Calculated properties

a single F atom on suspended graphene containing a 21.8° pentagon-heptagon tilt grain boundary (at the transition state for permeation) was studied in r2SCAN+rVV10 (remark: bonds of the sheet break open), where its distance from the sheet's mid-plane equals 0.09 Å, its Bader charge of F equals -0.66 e, its magnetic moment in the PAW sphere of F equals 0.00 μB, its shortest distance from the guest F to the sheet's C equals 1.38 Å, its largest displacement of an atom of the sheet equals 1.15 Å and its deformation energy of the sheet equals 5.63 eV.